Calculated properties

Q: What does harmonic transition-state theory on r2SCAN+rVV10//rev-vdW-DF2 give for the reaction C2H2* → CHC* + H* on Rh(100) (remark: the same calculation in rev-vdW-DF2 missed its lab check on barriers)?
A: The log10 of the forward rate coefficient in s⁻¹ at 200 °C is 6.7, the log10 of the forward rate coefficient in s⁻¹ at 300 °C is 7.9, the log10 of the forward rate coefficient in s⁻¹ at 400 °C is 8.7, the log10 of the reverse rate constant in s⁻¹ at 300 °C, per site at unit coverages is 6.2 and the log10 of the reactive sticking coefficient at 300 °C is 0.0.